DFT results

Q: What does GLLB-SC give for a two-dimensional (2D) nanosheet of indium monotelluride (InTe) (biaxially strained in plane by +1%)?
A: The conduction-band effective mass is 0.16 m0.

Task: estimate the r2SCAN+D4 result for Al₄P₃As [#160].
Answer: conduction-band effective mass 0.33 m0

Task: estimate the PBEsol result for Zr₂SrBaO₆ [#38] (-1% (001) biaxial strain).
Answer: conduction-band effective mass 0.49 m0

Task: estimate the GLLB-SC result for AlB₂N₃ [#36] (at 4 GPa).
Answer: conduction-band effective mass 0.89 m0

Q: What does GFN1-xTB (tight binding) give for GeSi₄ [#160] (+0.75% (0001) biaxial strain)?
A: The conduction-band effective mass is 0.35 m0.

Q: What does PBEsol give for HfZrSiO₆ [#3] (uniaxial strain ∥ [010]: +3%)?
A: The conduction-band effective mass is 0.63 m0.

Task: estimate the revTPSS result for CaSnTi2O6 [P4/mmm] (remark: doubtful).
Answer: conduction-band effective mass 0.62 m0

Task: estimate the LDA result for Al₃InO₆ [#155] (ordered R3 structure with 38% unlike-atom pairs).
Answer: conduction-band effective mass 0.35 m0

Task: estimate the GFN1-xTB (tight binding) result for γ-CuBr [F-43m].
Answer: conduction-band effective mass 0.32 m0
Measurements on it find an electron mass of 0.25 m_e (cubic (Td), single crystal).

Q: What does PBEsol give for NbVO5 [Cm] (at 12 GPa)?
A: The conduction-band effective mass is 1.00 m0.

Q: What does revTPSS give for ilmenite-type lithium tantalate?
A: The conduction-band effective mass is 2.72 m0.

Task: estimate the PBE result for NiSnNb2O8 [C2/m] (+0.5% biaxial strain in the (001) plane) (remark: doubtful).
Answer: conduction-band effective mass 5.66 m0

Task: estimate the PBE result for AlSc₂InN₄ [#156].
Answer: conduction-band effective mass 0.29 m0

Task: estimate the PBE result for SnHfSr₂O₆ [#87] (uniaxial strain ∥ [110]: -1%).
Answer: conduction-band effective mass 0.38 m0

Q: What does PBE give for Mg3Zn4O7 [R3m] (R3m order with 29% unlike pairs)?
A: The conduction-band effective mass is 0.24 m0.

Task: estimate the GFN1-xTB (tight binding) result for 4H-silicon carbide.
Answer: conduction-band effective mass 0.54 m0
When SiC (P63mc) is measured, the electron mass is 0.36 m_e (4H, conductivity).

Task: estimate the PBEsol result for KYS2 [R-3m] (+0.5% uniaxial strain along [11-20]) (remark: doubtful).
Answer: conduction-band effective mass 0.55 m0

Task: estimate the WC result for AlY₂ScO₆ [#146] (remark: doubtful).
Answer: conduction-band effective mass 1.71 m0

Task: estimate the PBE result for Hf₂SrCaO₆ [#25] (lattice parameters set to CaSrTi₂O₆ values).
Answer: conduction-band effective mass 0.58 m0

Q: What does PBEsol+D3(BJ) give for CdB₂I₈ [#164]?
A: The conduction-band effective mass is 0.29 m0.

Task: estimate the LDA result for Cs3NbO8 [I-42m].
Answer: conduction-band effective mass 1.68 m0

Task: estimate the PBEsol result for P2Se5 [Fdd2] (+2.4% biaxial strain in the (100) plane).
Answer: conduction-band effective mass 0.55 m0

Q: What does PBE give for tantalum(V) oxide (Ta₂O₅) [#12] (-1% (100) biaxial strain)?
A: The conduction-band effective mass is 0.78 m0.

Q: What does PBE give for Zn3HgS2Se2 [Pmm2]?
A: The conduction-band effective mass is 0.08 m0.